Simulation summary

Pt2O3 (Cccm); DFT-r2SCAN; density ρ 11.29 g/cm^3; E_hull (compound itself excluded from the hull) 123 meV atom⁻¹; cohesive energy (E_coh) 4.44 eV/atom; density of states at the Fermi level 0.40 per eV per atom
WSbO5 (P1, No. 1); r2SCAN+rVV10; atomic volume 12.5 A^3/atom
Sc3S4 (C2/m, No. 12); DFT-r2SCAN; compression modulus 70 GPa
BiTeS4 (P1, No. 1); r2SCAN+rVV10; formation enthalpy -0.14 eV/atom
LiLuZnWO6 (P21); r2SCANh; calculated band gap 4.18 eV
Sr4Fe6PoO12Te (I4mm, No. 107); DFT-r2SCAN; formation enthalpy -2.04 eV/atom
VOF (vanadium(III) oxyfluoride) (P2_1, No. 4); r2SCAN+U; site magnetic moment (max.) 1.48 μ_B; net magnetization 0.00 T; ferromagnetic stabilization energy relative to the lowest competing magnetic order -55 meV per magnetic atom
Nb3O5 (Cm), no spin; DFT-r2SCAN; formation enthalpy -2.60 eV/atom
Pt4Si (Cmmm, No. 65); DFT-r2SCAN; formation enthalpy -0.47 eV/atom
BeInAlSiS6 (P31); DFT-r2SCAN; density ρ 2.94 g/cm^3; cohesive energy (E_coh) 4.15 eV/atom
CoAlO3 (Fddd, No. 70), treated as non-magnetic; r2SCAN+U; atomic volume 9.1 A^3/atom
Ti7Mn2Cu3O2 (Imma, No. 74); DFT-r2SCAN; compression modulus 151 GPa
Ba4P2S (I-42d, No. 122); r2SCAN+rVV10; density ρ 4.72 g/cm^3; E_hull (compound itself excluded from the hull) -34 meV atom⁻¹; cohesive energy (E_coh) 4.36 eV/atom
ZnNi2O4 (I4_1/amd, No. 141), transition: Curie; HSE06 fit to orders; Weiss temperature θ from exchange constants fitted to HSE06 spin-configuration energies 5 K
Ba2Y2S5 (P2_1/m, No. 11); DFT-r2SCAN; density ρ 4.10 g/cm^3; E_hull (compound itself excluded from the hull) 27 meV atom⁻¹; cohesive energy (E_coh) 5.46 eV/atom
Zr3Co3NiSn3 (P3m1, No. 156), double counting: fixed, bands: r2scan, kelvin: 600; r2SCAN+DMFT at 600 K with a fixed double counting, paramagnetic; paramagnetic DMFT band gap 0.0 eV; largest long-lived local moment of the paramagnet along a single axis from dynamical mean-field theory 0.77 μ_B; largest instantaneous local magnetic moment along one axis from DMFT 1.50 μ_B
Mn4GaGe3 (R3); DFT-r2SCAN; E_hull (compound itself excluded from the hull) 90 meV atom⁻¹; density of states at the Fermi level 0.56 per eV per atom
Rh2Pt3Zn3 (P2/m, No. 10); DFT-r2SCAN; formation enthalpy -0.42 eV/atom
BaPbCr2O5 (P4/nmm, No. 129); r2SCAN+U; site magnetic moment (max.) 2.30 μ_B; net magnetization 0.00 T; ferromagnetic stabilization energy relative to the lowest competing magnetic order -60.4 meV per magnetic atom
Cu4MgO3 (P-42c); DFT-r2SCAN; density ρ 5.03 g/cm^3; E_hull (compound itself excluded from the hull) 301 meV atom⁻¹; cohesive energy (E_coh) 4.05 eV/atom
spinel CoFe2O4 (Fd-3m); r2SCAN+U; formation enthalpy -1.59 eV/atom; vs expt.: formation enthalpy = -1089 kJ/mol (298 K)
AlSi3 (P6_3/mmc, No. 194); DFT-r2SCAN; formation enthalpy 0.20 eV/atom
Cr2VO5 (P2_1/c, No. 14); r2SCAN+U; density ρ 4.99 g/cm^3; E_hull (compound itself excluded from the hull) 17 meV atom⁻¹
MnSi2 (P4/mmm); DFT-r2SCAN; site magnetic moment (max.) 0.78 μ_B; net magnetization 0.00 T; spin polarization ratio at the Fermi energy (absolute value) 0.00 %; ferromagnetic stabilization energy relative to the lowest competing magnetic order -13 meV per magnetic atom
PAt3O4 (P2_1/m, No. 11); r2SCAN+rVV10; density ρ 5.96 g/cm^3; E_hull (compound itself excluded from the hull) -8 meV atom⁻¹; density of states at the Fermi level 0.11 per eV per atom
Cs2BaSi4 (P2_13, No. 198), treated as non-magnetic; DFT-r2SCAN; compression modulus 22 GPa
AgTcO(AsO4) (C2/c, No. 15); DFT-r2SCAN; atomic volume 12.6 A^3/atom
Zr2O2Te (I4/mmm); DFT-r2SCAN; net magnetization 0.00 μB per atom
Fe3GaO6 (Pna2_1, No. 33); DFT-HSE06; calculated direct gap E_g^dir 3.45 eV; density ρ 5.25 g/cm^3; E_hull (compound itself excluded from the hull) 11 meV atom⁻¹
Cu4AgZn4Ga (P4/m, No. 83); r2SCAN+rVV10; shear elastic modulus 40 GPa; modulus of elasticity 109 GPa
LiLuO2 (R-3m); DFT-r2SCAN; formation enthalpy -3.09 eV/atom
FrNdCdPo2Te (Cmcm, No. 63); r2SCAN+rVV10; compression modulus 21 GPa